formula & space group & theory & average nearest-neighbor distance around Br (CN = 6) [Å] & average nearest-neighbor distance around Cl (CN = 6) [Å] \\
\hline
monoclinic Pb$_{2}$Sn$_{2}$P$_{2}$BrCl & No. 10 & DFT (PBEsol) & 3.191 & 3.156 \\